First-principles data

Task: estimate the r2SCAN meta-GGA result for CaZnAl (Pnma, #62).
Answer: average atomic basin volume of calcium from Bader analysis 14.6 Å³, average atomic basin volume of zinc from Bader analysis 27.4 Å³ and average atomic basin volume of aluminum from Bader analysis 22.2 Å³

Task: estimate the r2SCAN meta-GGA result for Ba₃SrSi₂ (Pmc2₁, #26).
Answer: average atomic basin volume of barium from Bader analysis 32.2 Å³, average atomic basin volume of strontium from Bader analysis 25.3 Å³ and average atomic basin volume of silicon from Bader analysis 51.5 Å³

Q: What does r²SCAN+U give for Ca₂PbCuF₈ (P-1, #2)?
A: The average atomic basin volume of calcium from Bader analysis is 11.8 Å³, the average atomic basin volume of lead from Bader analysis is 19.9 Å³, the average atomic basin volume of copper from Bader analysis is 10.6 Å³ and the average atomic basin volume of fluorine from Bader analysis is 14.4 Å³.

Q: What does r2SCAN meta-GGA give for CaCu5-type YCo₅?
A: The average atomic basin volume of yttrium from Bader analysis is 14.3 Å³ and the average atomic basin volume of cobalt from Bader analysis is 13.7 Å³.

Task: estimate the r2SCAN meta-GGA result for Nb14RuPd (Cmmm).
Answer: average atomic basin volume of niobium from Bader analysis 17.1 Å³, average atomic basin volume of ruthenium from Bader analysis 20.4 Å³ and average atomic basin volume of palladium from Bader analysis 19.7 Å³

Task: estimate the r2SCAN meta-GGA result for Ag₂V₂O₇ (C2/m, #12).
Answer: average atomic basin volume of silver from Bader analysis 16.2 Å³, average atomic basin volume of vanadium from Bader analysis 7.5 Å³ and average atomic basin volume of oxygen from Bader analysis 14.8 Å³

Q: What does r2SCAN meta-GGA give for CrMn₂SnN (P4/mmm, #123)?
A: The average atomic basin volume of chromium from Bader analysis is 11.7 Å³, the average atomic basin volume of manganese from Bader analysis is 11.6 Å³, the average atomic basin volume of tin from Bader analysis is 23.9 Å³ and the average atomic basin volume of nitrogen from Bader analysis is 10.6 Å³.

Q: What does r2SCAN meta-GGA give for MgZr₂Au₂ (P4/mbm, #127)?
A: The average atomic basin volume of magnesium from Bader analysis is 8.2 Å³, the average atomic basin volume of zirconium from Bader analysis is 16.1 Å³ and the average atomic basin volume of gold from Bader analysis is 31.1 Å³.

Q: What does r²SCAN+rVV10 give for Cs₂ReO₃Cl₃ (Pnma, #62)?
A: The average atomic basin volume of cesium from Bader analysis is 35.5 Å³, the average atomic basin volume of rhenium from Bader analysis is 10.3 Å³, the average atomic basin volume of oxygen from Bader analysis is 16.8 Å³ and the average atomic basin volume of chlorine from Bader analysis is 30.8 Å³.

Q: What does r²SCAN+U give for Ca₂CoPoO₆ (P2₁/c, #14)?
A: The average atomic basin volume of calcium from Bader analysis is 11.6 Å³, the average atomic basin volume of cobalt from Bader analysis is 9.0 Å³, the average atomic basin volume of polonium from Bader analysis is 11.8 Å³ and the average atomic basin volume of oxygen from Bader analysis is 13.5 Å³.

Task: estimate the r2SCAN meta-GGA result for HfNiAs (P-6m2, #187).
Answer: average atomic basin volume of hafnium from Bader analysis 13.8 Å³, average atomic basin volume of nickel from Bader analysis 14.1 Å³ and average atomic basin volume of arsenic from Bader analysis 18.9 Å³

Task: estimate the r²SCAN+rVV10 result for BaAs2 (Pc).
Answer: average atomic basin volume of barium from Bader analysis 27.8 Å³ and average atomic basin volume of arsenic from Bader analysis 30.2 Å³

Q: What does r2SCAN meta-GGA give for FeRu₂Ir₉ (P4/mmm, #123)?
A: The average atomic basin volume of iron from Bader analysis is 9.2 Å³, the average atomic basin volume of ruthenium from Bader analysis is 12.4 Å³ and the average atomic basin volume of iridium from Bader analysis is 14.8 Å³.

Task: estimate the r2SCAN meta-GGA result for Pt₆AgZn₁₀ (P-31m, #162).
Answer: average atomic basin volume of platinum from Bader analysis 20.1 Å³, average atomic basin volume of silver from Bader analysis 16.7 Å³ and average atomic basin volume of zinc from Bader analysis 11.5 Å³

Task: estimate the r2SCAN meta-GGA result for MgCr₆Ge₆ (Amm2, #38).
Answer: average atomic basin volume of magnesium from Bader analysis 6.3 Å³, average atomic basin volume of chromium from Bader analysis 12.1 Å³ and average atomic basin volume of germanium from Bader analysis 20.3 Å³

Q: What does r²SCAN+rVV10 give for LaPTe (P2₁/m, #11)?
A: The average atomic basin volume of lanthanum from Bader analysis is 21.7 Å³, the average atomic basin volume of phosphorus from Bader analysis is 24.5 Å³ and the average atomic basin volume of tellurium from Bader analysis is 36.0 Å³.

Q: What does r2SCAN meta-GGA give for Hf₃MnCo₈ (R3m, #160)?
A: The average atomic basin volume of hafnium from Bader analysis is 13.4 Å³, the average atomic basin volume of manganese from Bader analysis is 12.7 Å³ and the average atomic basin volume of cobalt from Bader analysis is 13.3 Å³.

Task: estimate the r2SCAN meta-GGA result for MnPt₄Cu (P2₁/m, #11).
Answer: average atomic basin volume of manganese from Bader analysis 9.8 Å³, average atomic basin volume of platinum from Bader analysis 16.7 Å³ and average atomic basin volume of copper from Bader analysis 10.7 Å³

Task: estimate the r²SCAN+rVV10 result for LiTl₂YCl₆ (P2₁/c, #14).
Answer: average atomic basin volume of lithium from Bader analysis 3.6 Å³, average atomic basin volume of thallium from Bader analysis 30.8 Å³, average atomic basin volume of yttrium from Bader analysis 13.6 Å³ and average atomic basin volume of chlorine from Bader analysis 30.4 Å³

Task: estimate the r²SCAN+U+rVV10 result for Cr₃TeI₇ (P3m1, #156).
Answer: average atomic basin volume of chromium from Bader analysis 12.0 Å³, average atomic basin volume of tellurium from Bader analysis 37.8 Å³ and average atomic basin volume of iodine from Bader analysis 40.8 Å³

Q: What does r2SCAN meta-GGA give for AgBiOF2 (Cmcm)?
A: The average atomic basin volume of silver from Bader analysis is 21.1 Å³, the average atomic basin volume of bismuth from Bader analysis is 17.1 Å³, the average atomic basin volume of oxygen from Bader analysis is 13.3 Å³ and the average atomic basin volume of fluorine from Bader analysis is 12.9 Å³.

Q: What does r²SCAN+rVV10 give for Cs₂BaCdBr₆ (P2₁/c, #14)?
A: The average atomic basin volume of cesium from Bader analysis is 40.7 Å³, the average atomic basin volume of barium from Bader analysis is 27.4 Å³, the average atomic basin volume of cadmium from Bader analysis is 16.8 Å³ and the average atomic basin volume of bromine from Bader analysis is 42.7 Å³.

Task: estimate the r2SCAN meta-GGA result for ZrNbPt₄ (C2/m, #12).
Answer: average atomic basin volume of zirconium from Bader analysis 12.0 Å³, average atomic basin volume of niobium from Bader analysis 12.0 Å³ and average atomic basin volume of platinum from Bader analysis 19.3 Å³

Task: estimate the r2SCAN meta-GGA result for Ni₃Cu₄Ge₂ (P-62m, #189).
Answer: average atomic basin volume of nickel from Bader analysis 11.4 Å³, average atomic basin volume of copper from Bader analysis 11.2 Å³ and average atomic basin volume of germanium from Bader analysis 13.3 Å³